compound, space group, functional, cell volume per atom [Å^3/atom]
In2Ga3AsBi4, R3m, r2SCAN, 33